Calculated properties

DFT (PBE) predicts that the (100) facet of tetragonal Li3PS4 (I-42m) (11.2 Å film) has a surface energy of 0.43 J/m2. DFT (r2SCAN) gives the (11-20) facet of rhombohedral NiCu2Al (R-3m) (7.8 Å film) (remark: doubtful: it includes the strain energy of another functional's geometry) a surface energy of 1.53 J/m2. DFT (PBEsol) gives the (010) facet of orthorhombic Au2Ag (Immm) (4.1 Å film) a surface energy of 1.18 J/m2. DFT (PBEsol) gives the (11-20) facet of epsilon-Hf3N2 (8.0 Å film) a surface energy of 2.68 J/m2. SevenNet-0 (machine-learned potential) predicts that the (100) facet of monoclinic ordered Mg0.2Zn0.8O (C2/m) (8.7 Å film) has a surface energy of 1.64 J/m2. PW91 gives the (001) facet of orthorhombic TiB (Pnma) (9.1 Å film) (remark: doubtful: it includes the strain energy of another functional's geometry) a surface energy of 3.06 J/m2. PET-OMAD-S+D3(BJ) (machine-learned potential) predicts that the (001) surface of monoclinic ZrO2 (P21/c) (8.0 Å film) has a surface energy of 1.91 J/m2. When ZrO2 (monoclinic, P21/c) is measured, the mean surface energy is 2.9 J/m² (surface enthalpy, hydrated surface, averaged over facets, calorimetry on nanoparticles). DFT (PBEsol) gives the (010) facet of orthorhombic LiTaO3 (Cmcm) (3.8 Å film) a surface energy of 3.19 J/m2. MACE-MPA-0 (machine-learned potential) predicts that the (100) surface of GaAl4Sb5 (Imm2) (8.7 Å film) has a surface energy of 0.50 J/m2. DFT (r2SCAN) gives the (11-20) facet of rhombohedral ordered CdS0.6Se0.2Te0.2 (R3m) (6.4 Å film) (remark: doubtful: it includes the strain energy of another functional's geometry) a surface energy of 0.38 J/m2. vdW-DF predicts that the (110) facet of cubic GaN (4.8 Å film) (remark: doubtful: it includes the strain energy of another functional's geometry) has a surface energy of 1.84 J/m2. DFT-LDA predicts that the (10-10) surface of Pb3SeTe2 (P-3m1) (3.9 Å film) (remark: doubtful: it includes the strain energy of another functional's geometry) has a surface energy of 0.61 J/m2. DFT (PBEsol) predicts that the (110) surface of CuZnSn (Fmmm) (9.1 Å film) (remark: doubtful: it includes the strain energy of another functional's geometry) has a surface energy of 1.04 J/m2. PBE+D3(BJ) gives the (11-20) facet of rhombohedral ordered Hg0.4Zn0.6S0.8Se0.2 (R3m) (7.9 Å film) (remark: doubtful: it includes the strain energy of another functional's geometry) a surface energy of 0.43 J/m2. DFT (PBE) predicts that the (10-10) facet of hexagonal close-packed Ni (6.5 Å film) has a surface energy of 1.96 J/m2. When Ni (Fm-3m) is measured, the mean surface energy is 2.28 J/m² (crystal-vapor). DFT (PBE) predicts that the (010) facet of orthorhombic TiPdSi2 (Pmc2_1) (9.6 Å film) has a surface energy of 1.27 J/m2.